{"formula": "BMe3 adsorbed on bare TiN(100)", "case": "intact molecule, surface coverage 0.86 nm^-2", "xc": "rev-vdW-DF2", "shortest C-Ti bond length between adsorbate and surface [Å]": 2.48}